DFT results

- RaSb2O6 in P-31m, +3% biaxial strain in the (0001) plane: HSE06 atomic volume 17 Å3/atom